1. PdPt2AgB (space group P4/mmm): r2SCAN meta-GGA states at Fermi level with spin-orbit coupling 0.10 per eV per atom
2. TaNi4Pt (space group F-43m): r2SCAN meta-GGA states at Fermi level with spin-orbit coupling 0.59 per eV per atom, cohesive energy with spin-orbit coupling 5.54 eV/atom
3. Mg2HfRh4Sn (space group P4/mmm): r2SCAN meta-GGA states at Fermi level with spin-orbit coupling 0.26 per eV per atom
4. WCr3Ir4 (space group I4/mmm): r2SCAN meta-GGA states at Fermi level with spin-orbit coupling 0.76 per eV per atom, cohesive energy with spin-orbit coupling 5.70 eV/atom